DFT results

Sr2Pt4Zn3Ga (space group C222), substitutional copper impurity at the platinum site (site 1 of 3), 1 in every 12 substituted | PBEsol | cell length a 5.999 Å | b lattice parameter 5.977 Å | lattice parameter c 10.59 Å | mean distance between the dopant and its 4 nearest neighbours 2.496 Å | volumetric strain based on volume per atom -0.272 %